DFT results

r2SCAN+rVV10 run on SiBCN glass (H atomic fraction 8%, model stoichiometry Si₂₈B₂₄N₅₄C₈H₁₀), reaction B-C + HF → B-F + H-C of one molecule with one B-C bond, at one 1.59 Å bond picked for a low transition state, with the attacked B bonded to 2 N and 1 C, and the leaving C to 3 B and 1 Si at angles of 99°, 116° and 126° to the bond, with the molecule beside it, before it reacts (remark: the glass is a bond-switching model) finished: distance from the attacked B to the leaving C = 1.59 Å, distance from the attacked B to the molecule's F = 4.45 Å, distance from the molecule's F to the transferred H = 0.98 Å, distance from the leaving C to the transferred H = 4.96 Å